Simulation summary

Substitutional Ti on the Ta site (Ti$_{\mathrm{Ta}}$) in KNaTa$_{2}$O$_{6}$ [#38] (1 of 6 replaced) was studied in r²SCAN, where its lattice constant a equals 7.936 Å, its lattice constant b equals 5.593 Å, its lattice constant c equals 5.595 Å, its mean distance from the doped site to its 6 nearest neighbours equals 1.978 Å and its change in volume per atom equals -0.661 %. Within r²SCAN, a neutral As vacancy (site 2 of 4) in Ga5Al3As4Sb4 [Cm] (32-atom cell) is found to have a calculated gap between filled and empty levels of 0.000 eV.